Calculated properties

compound  space group  theory  average volume per atom [Å³ per atom]
trigonal S2 Sn1 Y3  P-3m1  r²SCAN  24
C2H4AlCl4Cu  Pna21  r2SCAN+rVV10  16
triclinic Ac1 N2 O1 Ta1  P1  r²SCAN  14
tetragonal Br5 Cs1 Cu1 Tl2  I422  r2SCAN+U+rVV10  32